Computed values

Crystal  Space group  System  Theory  Remark  Result
O vacancy near the interface of HfO$_2$/SiO$_2$ on Si(110)  -  0.1 Å into the amorphous HfO2 from interface 2, the first interface of SiO2 with HfO2, total charge +1, reaction: H in the O vacancy → the vacancy + H on a nearby anion  HSE  one path at one site in one model; an end point may not be fully relaxed; not checked against measurements  forward barrier 3.52 eV; reverse barrier 1.16 eV; reaction energy (final less initial state) 2.36 eV
HZO (HfZrO$_4$)  Pc, no. 7  carbon incorporated on the oxygen sublattice neighboring gallium incorporated on the hafnium sublattice, polar orthorhombic phase, Hf and Zr in alternate (001) planes, charge -3, on the O site with 2 Hf at 2.12 to 2.24 Å and 2 Zr at 2.15 to 2.26 Å, atom: C with 1 Ga at 1.94 Å, 2 Zr at 2.15 to 2.19 Å and 1 Hf at 2.18 Å, part of the defect  r2SCAN ΔSCF  such values missed their lab check  core-level C 1s binding-energy shift (relative to C on O's site at charge -2) 0.24 eV; initial-state part of the C 1s shift (relative to C on O's site at charge -2) 0.32 eV; final-state (screening) part of the C 1s shift (relative to C on O's site at charge -2) -0.08 eV
surface reaction cyclo[CCCHCH(O)CHCH](ads) → cyclo[CCCHCCH(O)CH](ads) + H(ads) on Ir(100)  -  -  optB88-vdW//rev-vdW-DF2  not checked against measurements  reaction energy (each species adsorbed separately) 1.04 eV
Nb2N  P-31m  Pd migration by the vacancy mechanism, on Nb's site, paired with a vacancy of Nb, rich limits set by the pure elements or spontaneous vacancies, ignoring other compounds  optB86b-vdW on r2SCAN geometries  the same calculation in r2SCAN missed its lab check; diffusion in real samples may be far faster  activation energy of diffusion with equilibrium vacancies (Nb-rich) 5.87 eV; activation energy of diffusion with equilibrium vacancies (N-rich) 4.29 eV
perovskite BaZrO3 with 1 Mg for Zr and 1 O vacancy in 8 formula units  -  lowest arrangement found, stress-free, space group P4mm, pseudocubic axes a ≤ b ≤ c  PBEsol on r2SCAN+rVV10 geometries  not checked against measurements; its symmetry isn't settled  mean Born effective charge of Mg along a 2.60 e; mean Born effective charge of Mg along b 2.60 e; mean Born effective charge of Mg along c 1.80 e; mean Born effective charge of O along a -2.82 e; mean Born effective charge of O along b -2.82 e; mean Born effective charge of O along c -2.78 e
α-Ga2O3  R-3c  S on O's site, neutral, 1e20 defects/cm³, averaged over directions  PBEsol (partly with r2SCAN force constants) + T-matrix and Boltzmann transport  the same calculation in r2SCAN missed its lab check  lattice thermal conductivity at 300 K (with only the defect's mass change) 15.2 W/(m K); lattice thermal conductivity at 300 K (with only the defect's force-constant change) 13.8 W/(m K)
a-In-Ga-O (cation ratio In:Ga = 1:1)  -  O atom (bonded to 3 Ga; 3.81 Å from the defect) at an O vacancy (charge +2; the missing O was bonded to 1 In and 2 Ga; nearest metals In at 2.2 Å, Ga at 2.4 Å, Ga at 2.8 Å, In at 2.9 Å and In at 3.4 Å)  HSE06 on r2SCAN geometries  such values missed their lab check; a learned potential made the glass; includes a lasting rearrangement of the glass  quadrupole coupling C_Q of ¹⁷O 5.14 MHz
Ge wet-etch step modeled by Ge-Ge cleavage of the GeH$_2$(GeH$_3$)-GeH$_3$ cluster with F⁻(aq)  -  2 additional explicit waters, etchant concentration 1 mol/L, direct mechanism with no adduct formation, alternative to the lowest-energy path located  r2SCAN-D4/SMD//B3LYP-D4  this method missed its lab check; rough, as a constrained structure stands in for a saddle; ωB97M-V's barriers for Ge and SiGe are far above those from measured etch rates  Gibbs energy barrier at 25 °C (largest rise from the reactants or any minimum reached first) 132.6 kJ/mol
InSb (F-43m) with Te on 1.56% of the Sb sites (2.3×10²⁰ cm⁻³)  -  periodic array of neutral dopants, at the undoped r2SCAN+rVV10 lattice, no spin-orbit coupling  LAK on r2SCAN geometries  the same calculation in HSE06 missed its lab check  calculated change in the band gap on doping (between the host-like band edges) -0.011 eV
elementary step Ru(dmpd)2* → Ru(CH$_3$C(CH)CHC(CH$_2$)CH$_3$)(dmpd)* + H* on NH-precovered Ru(10$\bar{1}$5) (5.9 NH/nm²)  -  1.69 nm² cell, dmpd: 2,4-dimethylpentadienyl  RPBE//rev-vdW-DF2  the layer rearranges into a higher form than its reference, and a lower one may exist; the search may have missed a lower arrangement of the layer  energy of the transition state relative to the gas-phase reactant 2.16 eV
the reaction CH2CH(O)CCH* → CHCCH(CH)O* + H* on Rh(100)  -  -  harmonic transition-state theory on optB88-vdW//rev-vdW-DF2  the same calculation in rev-vdW-DF2 missed its lab check on barriers  log10 of the forward rate constant in s⁻¹ (200 °C) 8.3; log10 of the forward rate constant in s⁻¹ (300 °C) 9.2; log10 of the forward rate constant in s⁻¹ (400 °C) 9.8; log10 of the backward rate constant in s⁻¹ (300 °C, per site at unit coverages) 8.4
Bi$_3$SbTe$_6$  R$\bar{3}$m, no. 166  interstitial ruthenium atom, chemically ordered alloy  r2SCAN+rVV10  -  Bader charge of the Ru atom (defect charge +2) 0.08 e; Bader charge of the Ru atom (defect charge +1) 0.02 e; Bader charge of the Ru atom (defect charge 0) -0.02 e; Bader charge of the Ru atom (defect charge -2) -0.39 e
NH$_2$O⁻-induced Si–Si bond breaking in water at a SiH(OH)-Si edge position of the H-passivated Si10 cage mimicking Si(100)  -  3 extra explicit H2O, [etchant] = 1 M, associative pathway  r2SCAN-D4/SMD//B3LYP-D4  this method missed its lab check  Gibbs energy of the reactant complex relative to the separated reactants (25 °C) -25.8 kJ/mol; Gibbs energy of the first transition state relative to the separated reactants (Si-O forms and H transfer, 25 °C) 14.8 kJ/mol; Gibbs energy of the first intermediate relative to the separated reactants (adduct, 25 °C) -13.6 kJ/mol; Gibbs energy of the second transition state relative to the separated reactants (Si-Si breaks, 25 °C) 1.8 kJ/mol; Gibbs energy of the second intermediate relative to the separated reactants (with the bond broken and a new group on the center, 25 °C) -13.3 kJ/mol; Gibbs energy of the third transition state relative to the separated reactants (H transfer, 25 °C) -11.5 kJ/mol
α-cristobalite SiO$_2$(101) surface with 4.9 single silanol groups per nm²  -  band of the Si-O stretch of O bonded to Hf and Si (one mode per cell) at the reacting site after the step Hf-O-H* + GaMe3 → Hf-O-GaMe2* + CH4 (earlier: HfCl4 binds at O-H and loses Cl as HCl, then H2O replaces the grafted group's Cl with OH, releasing HCl (three times)), cell covering 1.6 square nanometres  GGA-PBEsol  not checked against measurements; the product may have lower forms  infrared intensity (per cell, field normal to the surface) 280 km/mol
an SnS-type monolayer of SnGeS2 (Ge and S above, Sn and S below)  -  in a form with the polar displacement turned along the zigzag axis, on the polar form's lattice  DFT-LDA  not checked against measurements  energy relative to the polar form 63.68 meV per 4-atom cell
single Sc-for-Mo substitution 1.5 Å under the terminating Si plane of Mo$_3$Si(110)  -  -  rev-vdW-DF2  this method missed its lab check on pure metals  substitution energy (Sc taken from solid Sc, Mo returned to solid Mo) -0.12 eV; segregation energy (from the like site 4.1 Å deep, negative if this site is favored) -0.01 eV